Computed values

Crystal & Symmetry & Functional & Computed VBM–CBM gap [eV] \\
\hline
Ir$_3$Be$_2$Si & P-3m1 & r2SCAN & 0.00 \\